Simulation summary

Al3P2As (No. 44), +1.6% equibiaxial strain in (001) by PET-MAD-S 1.6 (machine-learned potential) -> volume 21.6 Å³/atom
Ge2SiN4 (No. 11), +2.4% biaxial strain parallel to (001), zero out-of-plane strain by LDA -> mean electron effective mass 0.33 m_e
PtSnSe4 (No. 10) by PBE+D3(BJ) -> mean distance from the Sn site to its 6 nearest neighbours 2.716 Å
TiSnBa2O6 (No. 38), +1% equibiaxial strain in (001) by rigid-ion Morse (force field) (remark: doubtful) -> volume 13.6 Å³/atom
fcc copper by LDA -> density of states within about 0.2 eV of the Fermi level 0.296 states/eV per atom, mean Fermi velocity 10.98 10⁵ m/s
TaTiO4 (No. 36), pressurized to 5 GPa by PBE -> net magnetic moment 0.17 μB/atom
Si2C3 (No. 119), -2.4% uniaxial strain parallel to [001] by LDA -> energy relative to the unstrained cell 7.325 meV/atom, uniaxial stress, positive in tension -10.50 GPa
Li3SbO3 (I-43m) by PBEsol -> volume 11.2 Å³/atom